Task: estimate the transition-state theory on r2SCAN+rVV10 result for the reaction O-Sc(C5H5)2* + H2O → O-Sc(C5H5)(OH)* + CpH (co-reactant's ligand exchange; following O-H* + ScCp3 → O-Sc(C5H5)2* + CpH; the grafted Sc is bonded to one O and one OH of the surface) on (101) face of α-cristobalite (SiO$_2$) bearing 4.9 single silanols (≡Si–OH) per square nanometre (cell area 1.63 nm²) (remark: this method missed its lab check on barriers; the products lie above the transition state).
Answer: base-10 logarithm of the forward reaction rate (s⁻¹ per vacant site) for the gaseous reactant at 1 Torr and 300 °C 3.7, base-10 logarithm of the forward reaction rate (s⁻¹ per vacant site) for the gaseous reactant at 1 Torr and 400 °C 3.5, common logarithm of the rate coefficient in s⁻¹ for reaction from the adsorbed state at T = 100 °C 0.4, common logarithm of the rate coefficient in s⁻¹ for reaction from the adsorbed state at T = 200 °C 2.8, common logarithm of the rate coefficient in s⁻¹ for reaction from the adsorbed state at T = 300 °C 4.4 and common logarithm of the rate coefficient in s⁻¹ for reaction from the adsorbed state at T = 400 °C 5.5